Calculated properties

DFT-r2SCAN run on ordered MgSn0.5Ge0.5N2 [Pc], temperature: 300 finished: lattice thermal conductivity along the c axis at 300 K (BTE, r2SCAN) = 47.80 W/(m K)
DFT-r2SCAN run on (111)-oriented Ti3LiO6 surface [C2/c] finished: E_surf = 0.8 J/m2
r²SCAN+rVV10 run on lanthanum arsenate [I41/amd] finished: volume per atom = 15 A^3/atom
r²SCAN+rVV10 run on La3TeS2 [P-3m1] finished: heat of formation = -2.2 eV/atom
DFT-HSE06 run on Ga2GeTe [I-42d], temperature: 300 finished: largest eigenvalue of the κ_l tensor at 300 K (HSE06 + BTE) = 9.75 W/(m K), mean lattice contribution to the thermal conductivity at 300 K with all elements monoisotopic (Boltzmann equation, HSE06) = 9.69 W/(m K), 4ph share of the total scattering rate of heat-carrying phonons at 300 K (HSE06 phonon BTE) = 10.0 %, κ-weighted median phonon MFP (HSE06, BTE, 300 K) = 93.2 nm, HSE06 lattice thermal conductivity in the a direction at 300 K from the phonon BTE = 9.75 W/(m K), κ_L along b at 300 K (BTE, HSE06) = 9.75 W/(m K)
phonons alone in r²SCAN, at 300 K run on AlDy [Pm-3m] finished: electron mean free path λ at 300 K (r2SCAN, with any SOC correction) = 10.0 nm, phonon contribution to the electrical resistivity at 300 K = 22.83 uOhm cm
r²SCAN+U run on VP2O6 [C2/c] finished: volume per atom = 12 A^3/atom
DFT-r2SCAN run on (0001)-oriented Nb2Sr4O9 surface [P-3c1] finished: VBM depth below vacuum = 2.7 eV
r²SCAN+rVV10 run on GaZn2AgTe4 [Cm] finished: mass per unit volume = 5.82 g cm⁻³, energy relative to competing phases = 39 meV per atom, cohesive energy E_c = 2.83 eV/atom
DFT-HSE06 run on AgNdOS [P4/nmm] (remark: 4f levels left out) finished: calculated direct band gap = 2.24 eV
DFT-r2SCAN run on Au3Rh3Sc2 [P4mm] finished: heat of formation = -0.7 eV/atom
derived from displacements and Berry phases for the dielectric response (r²SCAN) run on MnNa2GeO4 [Pc] finished: average frequency of the IR-active modes = 299 cm⁻¹
TASK run on CaLiAs [Pnma] finished: TASK-calculated energy separation between the lowest direct gap and the fundamental gap = 0.00 eV
DFT-r2SCAN run on Fe15Cr2Sm2 [R-3m] (remark: 4f moments left out) finished: total magnetic moment per atom = 1.9 μB/atom
DFT-r2SCAN run on WSrN3 [P21/c] finished: total magnetic moment per atom = 0.0 μB/atom
DFT-r2SCAN run on CaTiGeO5 [C2/c] finished: lattice contribution to the thermal conductivity along a at 300 K (Boltzmann transport, r2SCAN functional) = 2.79 W/(m K), κ_L along b at 300 K (r2SCAN, phonon BTE) = 2.19 W/(m K), lattice thermal conductivity along the c axis at 300 K (BTE, r2SCAN) = 2.97 W/(m K), MFP below which phonons contribute 50% of κ_lat at 300 K (r²SCAN, BTE) = 2.3 nm, directionally averaged lattice thermal conductivity κ_l at 300 K for a monoisotopic composition (Peierls–Boltzmann equation, r2SCAN) = 2.67 W/(m K), four-phonon contribution to the total scattering rate of heat-carrying phonons at 300 K (BTE, r2SCAN) = 11.6 %